DFT results

Within r2SCAN on r2SCAN+rVV10 geometries, a C atom (bonded to H, 2 C and Sr; one of 10 alike) of intact adsorbed SrCp2 on α-cristobalite SiO2(101) slab with single (Q3) silanols at a coverage of 4.9 nm⁻² (coverage 0.61 × 10¹⁴ cm⁻²) is found to have a Bader charge on C in the ground state of -0.17 e, a q_Bader(C) with the core hole (hole charge included) of -1.29 e, a Bader electrons gained by the adsorbate upon core-hole creation (overestimates the charge transfer) of 0.08 and a range of initial-state C 1s core-level shifts among like atoms (max − min) of 0.34 eV. A B dopant on a Si site complexed with a vanadium dopant on a Si site in 4H-silicon carbide in P63mc (4H polytype, charge 0, on the Si site with 4 C at 1.89 to 1.90 Å and the Si site with 4 C at 1.88 to 1.89 Å, atom: C with 1 B at 1.82 Å, 1 V at 1.90 Å and 2 Si at 1.90 Å, 1.8 Å from the defect) was studied in r2SCAN meta-GGA, where its ground-state Bader charge of C equals -2.12 e and its Δq_Bader(C) relative to the pristine bulk equals 0.61 e. A C atom (bonded to 2 C and F; one of 2 alike) of intact adsorbed hexafluorobutadiene on clean (101)-oriented anatase-type TiO2 surface (coverage 0.86 × 10¹⁴ cm⁻²) was studied in r2SCAN on r2SCAN+rVV10 geometries (remark: at best metastable, as a reacted form is lower), where its Bader charge on C in the ground state equals 0.86 e, its q_Bader(C) with the core hole (hole charge included) equals -0.57 e, its Bader electrons gained by the adsorbate upon core-hole creation (overestimates the charge transfer) equals 0.11 and its range of initial-state C 1s core-level shifts among like atoms (max − min) equals 0.12 eV. A C atom (in C5H7O2; bonded to 3 H and C; 1.5 Å above the adsorbate-free surface's top heavy atom) of reacted acetylacetone (enol) (split into C5H7O2 (on Ga) and H (on O)) on hydroxylated β-Ga2O3(010) (5.8 terminal OH/nm², 5.8 bridging OH/nm²) (coverage 0.73 × 10¹⁴ cm⁻²) was studied in r2SCAN on r2SCAN+rVV10 geometries (remark: other products may be lower), where its Bader charge on C in the ground state equals -0.05 e, its q_Bader(C) with the core hole (hole charge included) equals -1.15 e and its Bader electrons gained by the adsorbate upon core-hole creation (overestimates the charge transfer) equals 0.11. A C atom (bonded to 3 H and N; one of 8 alike) of intact adsorbed Ti(NMe2)4 on bare (111)-oriented aluminum surface (coverage 0.91 × 10¹⁴ cm⁻²) was studied in r2SCAN on r2SCAN+rVV10 geometries (remark: partly dissociated, with a bond stretched by over 18%), where its Bader charge on C in the ground state equals 0.29 e, its q_Bader(C) with the core hole (hole charge included) equals -0.80 e, its Bader electrons gained by the adsorbate upon core-hole creation (overestimates the charge transfer) equals 0.55 and its range of initial-state C 1s core-level shifts among like atoms (max − min) equals 0.42 eV.